DFT results

We ran HSE06 on r2SCAN+rVV10 geometries on a free-standing (001) film of 6 cation layers cut from polar orthorhombic (Pca21) Hf0.5Zr0.5O2 (polar axis c, Hf and Zr in alternate planes, with 1 × (O replaced by 2 F) on each face per 26 Å² cell, faces named by its polarization as cut) (remark: not checked against measurements; the film left that phase as it relaxed, and what it became depends on the search) and found that its excess energy per surface area (mean of both faces, relative to the crystal and free HF and H2O at 0 K) is -0.089 J/m², its energy relative to the bulk monoclinic (P21/c) phase and free HF and H2O at 0 K is 42.6 meV per cation and its vacuum level at the polarization's positive face minus that at its negative face is -0.16 eV.
When an isolated slab with 8 metal-atom layers built from bulk ferroelectric Pca21 ZrO2 in the (101) orientation (polar c axis, coverage of 3 H2O per 37 Å² on each face) is calculated with r2SCAN+rVV10 (remark: not checked against measurements; includes the effect of the field from its faces' net charge; it may have no barrier to the lower form; only metastable), the excess energy per surface area (mean of both faces, relative to the crystal and free H2O at 0 K) is 0.099 J/m², the energy relative to the bulk monoclinic (P21/c) phase and free H2O at 0 K is 63.5 meV per cation and the energy above the lowest structure found for this film is 101 meV per cation.